Calculated properties

Compound & System & Functional & Bader partial charge on the reacting Cu atom in the transition-state structure [e] & Bader partial charge on the reacting Hf atom in the transition-state structure [e] & Bader partial charge on the reacting Cl atom in the transition-state structure [e] \\
\hline
clean copper (100) surface & reaction HfCl4 → HfCl3* + Cl* at a full inhibitor layer of aniline (bound by aniline → C6H6N* + ½ H2; 3.9 per nm²), less one molecule per cell,, lateral cell area: 1.01 nm² & r2SCAN+rVV10 & 0.08 & 2.41 & -0.64 \\